DFT results

layered hexagonal (held flat) Ga0.75Sc0.25N with compensating vacancies on 4.17% of the cation sites and compensating vacancies on 4.17% of the N sites, zero stress, one Ga₃₄Sc₁₂N₄₆ special quasirandom structure (SQS)
functional: r2SCAN
remark: not checked against measurements
total energy difference with respect to the wurtzite phase: 285.7 meV per formula unit

gas-phase reaction SnCl3(NEtMe) → SnHCl3 + MeN=CHMe
functional: ωB97M-V//PBE0-D3(BJ)
remark: not checked against measurements
heat of reaction at 298 K (ΔH, negative if exothermic): 80.9 kJ mol⁻¹
reaction Gibbs free energy at 298 K and 1 bar: 31 kJ mol⁻¹
reaction Gibbs free energy at 500 K and 1 bar: -6 kJ mol⁻¹
reaction Gibbs free energy at 700 K and 1 bar: -42 kJ mol⁻¹

HfO₂ in the polar orthorhombic Pca2_1 structure with Zr replacing 50% of the cations, the dopants filling adjacent (001) cation planes of the polar phase in turn, Hf₁₆Zr₁₆O₆₄ supercell, cell shape and volume relaxed to zero stress
functional: PBEsol
mean static relative permittivity at constant strain: 24.2
κ along the long axis a (static, fixed strain): 21.3
static dielectric constant along b at fixed strain: 26.8
static dielectric constant parallel to the polarization axis c at constant strain: 24.5

cubic scandium ruthenium carbide (ScRu₃C) (space group Pm3̄m)
functional: r2SCAN
remark: not checked against measurements
EPC constant λ: 0.207
transport electron-phonon coupling constant λtr: 0.232
ω_log: 22.3 meV

HfO₂:Ba (3.12 cat%) in the monoclinic P21/c phase with compensating V_O on 1.56% of sites, +1% biaxial strain relative to the polar phase's (111) plane, lowest-energy orientation for this phase, one Hf₃₁BaO₆₃ SQS cell
functional: LDA
remark: not checked against measurements
relative energy with respect to the ferroelectric Pca2_1 film: 25.4 meV per formula unit

a-Si₃N₄ with 4.3 NH₂ sites/nm² and 4.3 NH sites/nm², band of the symmetric N-H stretch of hydrogen-bonded NH2 bonded to Si (mixed with the antisymmetric N-H stretch of weakly hydrogen-bonded NH2 bonded to Si; one mode per cell), 1.2 nm² per periodic cell
functional: r2SCAN+rVV10
remark: not checked against measurements; one small patch, and a learned potential made the glass
IR intensity per cell with the field normal to the surface: 0.5 km/mol

corundum (Al₂O₃), Hᵢ–Ca_Al pair, charge +2, C1 symmetry, local vibrational mode: the 2nd highest of 2, a bend or wag of H across its bond to O
functional: HSE06 at r2SCAN's lattice
ω_harm: 1241 cm⁻¹

hexagonal intermetallic LiIr (space group P6̄m2), crystal structure from r2SCAN
functional: r2SCAN
ballistic conductance per unit area across the (0001) plane: 0.0718 ×10¹⁵ S/m²
ballistic conductance per unit area across the (101̄0) plane: 1.16 ×10¹⁵ S/m²
ballistic conductance per unit area across the (112̄0) plane: 1.22 ×10¹⁵ S/m²
ballistic conductance per unit area across the (101̄1) plane: 1.02 ×10¹⁵ S/m²

Si-terminated C54-TiSi₂(111) with subsurface interstitial S, axes a < b < c, 1.5 S atoms/nm², most stable site 2.15 to 4.3 Å deep
functional: RPBE on rescaled rev-vdW-DF2 geometries
remark: the same calculation in rev-vdW-DF2 missed its lab check on pure metals; the clean surface is partly reconstructed; metastable, as a structure with a displaced host atom lies over 1 eV lower
absorption energy E_abs (S from gaseous H₂S minus H₂, negative values exothermic): 4.39 eV
energy difference ΔE with respect to S at the surface adsorption site: 5.35 eV

Si2N2O on Si(001), Si dangling bond (backed by three Si, a centre of the Pb family) near the interface, 0.8 Å into the Si from interface 1, total charge 0, reaction: Si-H + H2O → Si-OH + H2
functional: HSE06 + transition-state theory with a kT/h prefactor
remark: one path at one site in one model; the bonds that change differ from those named; not checked against measurements
log10(kf/s⁻¹) with zero-point energy correction at 125 °C: -12.8
log10(kf/s⁻¹) with zero-point energy correction at 400 °C: -2.1
log10(k_rev/s⁻¹) with zero-point energy correction at 125 °C: -16.0
log10(k_rev/s⁻¹) with zero-point energy correction at 400 °C: -3.9

180° domain wall on the (213̄0) plane in wurtzite LiI, IDB* wall with one kink per 2.5 unit cells, moving by kink propagation, -3% biaxial strain in the basal plane
functional: PBEsol
remark: not checked against measurements
domain-wall energy: 35.3 mJ/m²
domain-wall sideways-motion barrier per unit area (entire wall advancing one step): 27.1 mJ/m²
ΔP between the adjacent domains: 49.8 μC cm⁻²

one Ag atom filling a single Mo vacancy 4.1 Å beneath the Si-terminated (110) facet of Mo₃Si
functional: rev-vdW-DF2
remark: this method missed its lab check on pure metals
substitutional formation energy E_form (Ag supplied by solid silver, Mo removed to solid molybdenum): 2.73 eV